Task: estimate the r²SCAN result for Ga substituting for Co (next to 8 Co) in Fe3Co5 [R-3m] (1 in 20) (remark: doubtful).
Answer: total spin magnetic moment of the cell 70.2 μB

Q: What does PBEsol+SOC give for Co substituting for Nb in KNbO3 [P4mm] (25% Co)?
A: The total spin magnetic moment of the cell is 2 μB, the maximum site-projected spin moment is 1.042 μB and the largest orbital moment magnitude on any atom is 0.100 μB.

Q: What does r²SCAN give for a neutral Al-on-As antisite defect (next to 1 Al and 3 B) in rhombohedral GaAl$_2$BAs$_4$ [R3m, #160] (simulation box of 32 atoms) (remark: doubtful: the moment doesn't fit the electron count, so bands are partly filled on this k-mesh)?
A: The total spin magnetic moment of the cell is 1.556 μB and the maximum site-projected spin moment is 0.149 μB.

Task: estimate the r²SCAN result for vanadium replacing Cr in rhombohedral Mg$_2$InCr$_3$S$_8$ [R$\bar{3}$m, #166] (1 of 6 replaced) (remark: not the ground state).
Answer: total spin magnetic moment of the cell 17 μB and maximum site-projected spin moment 2.929 μB

Task: estimate the PBEsol+U result for In replacing Mo in trigonal MgMoF$_6$ [P$\bar{3}$1c, #163] (1 of 6 replaced).
Answer: total spin magnetic moment of the cell 9 μB and maximum site-projected spin moment 1.543 μB

Q: What does r2SCAN+rVV10 give for Br substituting for Se in HfPtS2Se2 [P-3m1] (1 in 8) (remark: doubtful)?
A: The total spin magnetic moment of the cell is 0.988 μB.

Task: estimate the RS-DDH result for a neutral vacancy on the Rb sublattice in monoclinic ordered Rb0.5K1.5AuSb [Pm] (32 atoms per supercell) (remark: doubtful).
Answer: total spin magnetic moment of the cell 1 μB

Q: What does LDA give for B substituting for Ge in Sr2GeO4 [P21/c] (1 in 4)?
A: The total spin magnetic moment of the cell is 1 μB and the maximum site-projected spin moment is 0.574 μB.

Q: What does r²SCAN give for Cl replacing Se in cubic BeZn$_3$Se$_4$ [P$\bar{4}$3m, #215] (1 of 16 replaced)?
A: The total spin magnetic moment of the cell is 0.926 μB and the maximum site-projected spin moment is 0.058 μB.

Q: What does r²SCAN give for In substituting for Tl in NaMoTl2F6 [Fm-3m] (1 in 6)?
A: The total spin magnetic moment of the cell is 9 μB and the maximum site-projected spin moment is 1.966 μB.

Task: estimate the r²SCAN result for Ge replacing Sb in orthorhombic K$_2$AuSb [Cmcm, #63] (1 of 8 replaced).
Answer: total spin magnetic moment of the cell 1 μB and maximum site-projected spin moment 0.221 μB

Q: What does PBEsol give for Sb substituting for Mg in RbKMgCl4 [I4mm] (1 in 5)?
A: The total spin magnetic moment of the cell is 1 μB and the maximum site-projected spin moment is 0.369 μB.

Q: What does TASK give for Ta replacing Cu in delafossite cuprous aluminate [R$\bar{3}$m, #166] (x_Ta = 25%)?
A: The total spin magnetic moment of the cell is 2 μB and the maximum site-projected spin moment is 1.047 μB.

Q: What does EV93 give for P replacing Se (site 3 of 7) in trigonal Ga$_5$Al$_3$Se$_7$S [P3m1, #156] (x_P = 14.3%) (remark: doubtful)?
A: The total spin magnetic moment of the cell is 0.225 μB and the maximum site-projected spin moment is 0.063 μB.

Task: estimate the rVV10 result for a neutral native Sn interstitial in trigonal ZrTiSnS$_6$ [P3m1, #156] (simulation box of 36 atoms) (remark: doubtful: the moment doesn't fit the electron count, so bands are partly filled on this k-mesh).
Answer: total spin magnetic moment of the cell 0.548 μB and maximum site-projected spin moment 0.043 μB

Task: estimate the r²SCAN result for a neutral C-site vacancy in tetragonal KBC$_4$N$_4$ [I4$_1$/a, #88] (simulation box of 40 atoms).
Answer: total spin magnetic moment of the cell 2 μB and maximum site-projected spin moment 1.187 μB